{"formula": "Ru3As7P5", "sg": "P1", "xc": "r²SCAN", "remark": "doubtful", "direction-averaged optical dielectric constant": 17.55, "n_avg (long-wavelength limit, mean over directions)": 4.189}
{"formula": "AsSeCl", "sg": "P3m1", "xc": "DFT-LDA", "remark": "doubtful", "direction-averaged optical dielectric constant": 11.56, "n_avg (long-wavelength limit, mean over directions)": 3.400}
{"formula": "Cd5PbS6", "sg": "R3", "xc": "GGA-PBEsol", "direction-averaged optical dielectric constant": 6.445, "n_avg (long-wavelength limit, mean over directions)": 2.539}
{"formula": "ordered Ba0.5Ca0.5Te", "sg": "P4/mmm", "xc": "r²SCAN", "direction-averaged optical dielectric constant": 5.634, "n_avg (long-wavelength limit, mean over directions)": 2.373}